Calculated properties

1. PrPt$_{5}$ [P6/mmm, hexagonal]: DFT-PBE elastic shear modulus 73.5 GPa, Young's modulus 194 GPa
2. MnPdAs [Pnma]: DFT-r2SCAN elastic shear modulus 24 GPa, Young's modulus 68 GPa